DFT results

* the aqueous cleavage of the Al-N bond of Al(NH2)2(NH3)-NHAl(NH2)2(NH3) (a cluster model of AlN) by acid hydrolysis with H3O⁺, 3 further explicit waters, etchant at 1 mol/L, hydrolysis: ωB97M-V/SMD//B3LYP-D4 (remark: this method missed its lab check; the metal has fewer neighbors than in many solids, so may react far more easily than its film; the metal may hold too few waters; ωB97M-V's barriers on metals are below measured ones; forms with a further bridge, which can be much lower, were left out) gas-phase ΔEel part of the activation Gibbs energy at 25 °C 60.0 kJ mol⁻¹, implicit-solvent correction to the activation free energy at 25 °C 0.8 kJ mol⁻¹, ΔZPVE term in ΔG‡ (25 °C) -6.6 kJ mol⁻¹, thermal contribution to the activation enthalpy (excluding zero-point energy) at 25 °C -0.2 kJ mol⁻¹, −TΔS‡ at 25 °C -0.3 kJ mol⁻¹